crystal; space group; functional; result
Y3Sc; P63/mmc, No. 194; r²SCAN; electronic density of states at the Fermi level N(E_F) 0.86 per eV per atom
V2Pd3Pt4; C2/m, No. 12; r²SCAN; "Bader partial charge averaged over V sites 1.38 e; Bader partial charge averaged over Pd sites -0.20 e; Bader partial charge averaged over Pt sites -0.54 e"
chalcopyrite MgSiN2; -; r²SCAN; "⟨V_Bader⟩(Mg) 5.2 Å3; ⟨V_Bader⟩(Si) 3.2 Å3; ⟨V_Bader⟩(N) 16.9 Å3"
Ba2Pd4PtBi3; P-4m2, No. 115; r²SCAN+rVV10; "orbital-resolved DOS at E_F for Ba 5d (eV⁻¹ per Ba atom) 0.42; orbital-resolved DOS at E_F for Pd 4d (eV⁻¹ per Pd atom) 0.38; orbital-resolved DOS at E_F for Pt 5d (eV⁻¹ per Pt atom) 0.73; orbital-resolved DOS at E_F for Bi 6s (eV⁻¹ per Bi atom) 0.037; orbital-resolved DOS at E_F for Bi 6p (eV⁻¹ per Bi atom) 0.65"